r2SCAN gives an interstitial H atom in ordered Ga0.75Al0.25P (space group #215) (an ordered alloy) a shortest H–P bond length, q = +1 of 1.41 angstrom and a shortest H–Al bond length, q = -1 of 1.73 angstrom.

HSE06-D3(BJ)//r2SCAN+rVV10 with a ωB97M-V cluster correction gives the etch step (*Ge)2(*GeH)Ge• + CHF3(g) → (*Ge)2(*GeH)GeF + CHF2(g) (the dangling bond taking F from CHF3) on Ge(100)-(2×1), with one H on each dimer atom (1.28 nm² cell) (remark: r2SCAN+rVV10 missed its lab check on barriers; semilocal DFT tends to lower or remove radicals' barriers) an activation energy from the adsorbed state of 1.88 eV, a saddle-point energy relative to the separated-reactant asymptote of 1.70 eV, an activation energy of the reverse reaction starting from the adsorbed products of 1.17 eV and an overall activation barrier including desorption (largest uphill energy difference from any state to a later one) of 1.88 eV.

r2SCAN+rVV10 gives the band of the antisymmetric deformation of CH3 bonded to N (mixed with the antisymmetric deformation of CH3 bonded to C; scissor of CH2 bonded to C and N; 4 modes per cell) at the reacting site before the step (O)2Hf(NEtMe)2* + H2O → (O)2Hf(NEtMe)(OH)* + HNEtMe (earlier: Hf(NEtMe)4 binds at O-H and loses NEtMe as HNEtMe, then the grafted group loses NEtMe as HNEtMe to another O-H) on amorphous SiO2 with 4.1 OH per nm² (1.5 nm² cell) (remark: not checked against measurements; one small patch, and a learned potential made the glass) an infrared intensity I⊥ (per cell, field perpendicular to the surface plane) of 6.3 km/mol.

ωB97X-D3(BJ) gives the transition state of the gas-phase abstraction Pt(MeCp)(CH3)3 + O → Pt(MeCp)(CH2)(CH3)2 + OH (triplet path) a length of the C-H bond being cleaved of 1.23 angstrom, a Mayer bond order for the C-H bond being cleaved of 0.67, a distance between the O and H atoms of the bond being made of 1.32 angstrom and a Mayer bond index for the forming O-H bond of 0.38.

HSE06 on r2SCAN geometries gives an O atom (bonded to 2 In and 2 Zn; 2.45 Å from the defect) at an O vacancy with one H 4.1 Å away (charge -1; as H on metal; the missing O was bonded to 1 In and 3 Zn; the metals nearest to the vacant site are In at 1.4 Å, Zn at 1.8 Å, Zn at 2.1 Å, Zn at 2.7 Å and Zn at 3.3 Å) in amorphous In-Zn-O with In:Zn = 1:3 (remark: such values missed their lab check; a learned potential made the glass; it may ionize in a larger cell; metals trap two of the electrons, and in HSE06 such forms are almost never as stable as charge +1; the sign means little, as η is near 1) a C_Q(¹⁷O) of -1.67 MHz.

r2SCAN+rVV10 gives the band of the C-O stretch of CO bonded to Ni (one mode per cell) at the reacting site after the step Ni(CO)4 → Ni(CO)3* + CO* on bare Ru(0001) (1.0 nm² cell) (remark: such values missed their lab check in r2SCAN+rVV10; the product may have lower forms) a band position (harmonic approximation) of 2105 cm^-1.

LAK on r2SCAN geometries gives an O atom (bonded to 3 In and 1 Zn; 2.63 Å from the defect) at interstitial H (charge +1; as a hydroxyl; nearest metals Zn at 2.3 Å, In at 2.4 Å, In at 2.4 Å, In at 2.6 Å and In at 3.7 Å) in amorphous In-Zn-O with In:Zn = 5:1 (remark: such values missed their lab check; a learned potential made the glass) a C_Q(¹⁷O) of 2.67 MHz.

r2SCAN predicts that an O atom (bonded to 2 In and 1 Ga; to 3 In and 1 Ga without the defect; 2.15 Å from the defect) at an O vacancy (charge +2; the missing O was bonded to 2 In and 1 Ga; nearest metals Ga at 2.1 Å, In at 2.3 Å, In at 2.4 Å, In at 3.4 Å and In at 3.6 Å) in amorphous In-Ga-O with In:Ga = 2:1 (remark: such values missed their lab check; a learned potential made the glass) has a C_Q(¹⁷O) of 5.31 MHz and an electric field gradient asymmetry parameter of 0.19.